Computed values

According to PBEsol on HSE06 geometries, Pd_Mg in magnesium oxide (charge 0, spin 1, about Oh symmetry) has a net spin on all the Mg atoms of 0.03 electrons, a net spin on all the O atoms of 0.74 electrons and a net spin on all the Pd atoms of 1.23 electrons.
At the DD-PBE0 on HSE06 geometries level, a nearest-neighbor Va_O–Mg_Ti pair in rutile (titanium dioxide) (spin-1/2 center with charge +1 and roughly C1 symmetry) (remark: this charge is never the stable one) shows a net spin on all the Mg atoms of 0.00 electrons, a net spin on all the O atoms of 1.06 electrons and a net spin on all the Ti atoms of -0.06 electrons.